Calculated properties

DFT (r2SCAN) gives O<sub>7</sub>Sc<sub>2</sub>Ti<sub>2</sub> (C2/m, #12) (+1.5% axial strain in the [100] direction) (remark: doubtful) a hole effective mass m<sub>h</sub>* harmonically averaged over directions of 1.466 m₀.

DFT (PBEsol) gives CdMgO<sub>3</sub>Zn (P2<sub>1</sub>, #4) (under biaxial strain of +3% in the (001) plane, other dimensions fixed) (remark: doubtful: it relaxed to a cell whose proportions differ from the given one's by over 8%) a hole effective mass m<sub>h</sub>* harmonically averaged over directions of 0.630 m₀, a strain energy E<sub>s</sub> of 19.28 meV/atom and a mean in-plane stress σ<sub>∥</sub> (positive = tensile) of 7.641 GPa.

DFT (r2SCAN) gives AlGaB2N4 (Amm2) a hole effective mass m<sub>h</sub>* harmonically averaged over directions of 0.618 m₀.

DFT (r2SCAN) gives HfO<sub>8</sub>Si<sub>2</sub>Ti (Immm, #71) a hole effective mass m<sub>h</sub>* harmonically averaged over directions of 1.806 m₀.